Q: What does r2SCAN+rVV10 give for Ca4SbAs2 (space group I-42d)?
A: The per-atom electron population of the occupied Sb(5s) states is 1.8, the occupied Sb 5s band centre relative to E$_F$ is -8.30 eV, the per-atom electron population of the occupied Sb(5p) states is 4.7, the occupied Sb 5p band centre relative to E$_F$ is -1.29 eV, the per-atom electron population of the occupied As(4s) states is 1.8 and the occupied As 4s band centre relative to E$_F$ is -9.44 eV.

Q: What does DFT-r2SCAN give for Ba$_5$Nb$_5$O$_{14}$ (space group P2/m, monoclinic)?
A: The per-atom electron population of the occupied Ba(5p) states is 5.9, the occupied Ba 5p band centre relative to E$_F$ is -13.87 eV, the per-atom electron population of the occupied Nb(4d) states is 3.0, the occupied Nb 4d band centre relative to E$_F$ is -4.62 eV, the per-atom electron population of the occupied O(2p) states is 5.0 and the occupied O 2p band centre relative to E$_F$ is -5.68 eV.

Q: What does r2SCAN+rVV10 give for Tl₂UTe₃ (space group C2/m, No. 12)?
A: The per-atom electron population of the occupied Te(5s) states is 1.7, the occupied Te 5s band centre relative to E$_F$ is -10.67 eV, the per-atom electron population of the occupied Te(5p) states is 4.3 and the occupied Te 5p band centre relative to E$_F$ is -2.14 eV.

Q: What does r2SCAN+rVV10 give for C11H11FO2 (space group P21)?
A: The per-atom electron population of the occupied F(2p) states is 5.3 and the occupied F 2p band center relative to the valence band maximum is -6.02 eV.

Q: What does r2SCAN+rVV10 give for AuSbTe (space group P3m1)?
A: The per-atom electron population of the occupied Au(5d) states is 9.5, the occupied Au 5d band centre relative to E$_F$ is -5.18 eV, the per-atom electron population of the occupied Sb(5s) states is 1.9, the occupied Sb 5s band centre relative to E$_F$ is -9.28 eV, the per-atom electron population of the occupied Sb(5p) states is 3.1 and the occupied Sb 5p band centre relative to E$_F$ is -3.63 eV.

Task: estimate the DFT-r2SCAN result for BaPd$_4$SnAs$_2$ (space group P4/mmm, tetragonal).
Answer: per-atom electron population of the occupied Ba(5p) states 6.0, occupied Ba 5p band centre relative to E$_F$ -13.29 eV, per-atom electron population of the occupied Pd(4d) states 9.3, occupied Pd 4d band centre relative to E$_F$ -3.10 eV, per-atom electron population of the occupied Sn(5s) states 1.4 and occupied Sn 5s band centre relative to E$_F$ -7.95 eV

Q: What does DFT-r2SCAN give for PbPdP$_2$O$_7$ (space group Pnma, orthorhombic)?
A: The per-atom electron population of the occupied Pb(6s) states is 1.9, the occupied Pb 6s band center relative to the valence band maximum is -6.61 eV, the per-atom electron population of the occupied Pb(6p) states is 0.7, the occupied Pb 6p band center relative to the valence band maximum is -5.78 eV, the per-atom electron population of the occupied Pd(4d) states is 8.6 and the occupied Pd 4d band center relative to the valence band maximum is -2.71 eV.

Task: estimate the DFT-r2SCAN result for PdAg$_2$Zn$_3$ (space group P4/mmm, tetragonal).
Answer: per-atom electron population of the occupied Pd(4d) states 9.6, occupied Pd 4d band centre relative to E$_F$ -3.30 eV, per-atom electron population of the occupied Ag(4d) states 9.9, occupied Ag 4d band centre relative to E$_F$ -5.42 eV, per-atom electron population of the occupied Zn(3d) states 10 and occupied Zn 3d band centre relative to E$_F$ -7.71 eV